According to DD-r2SCAN, a niobium–indium defect pair (Nb_{Hf}–In_{Hf}) in monoclinic hafnium(IV) oxide (in its lowest form at each charge) (remark: the supercell may bias an open shell's anisotropy; not checked against measurements) has a slope of defect formation energy vs. (001) biaxial tensile strain, charge state -1, Fermi level at VBM of -30 meV/% and a ∂E_form/∂ε for [100] uniaxial loading with free lateral relaxation, tensile strain positive, charge -1, Fermi energy at the VBM of -50 meV/%.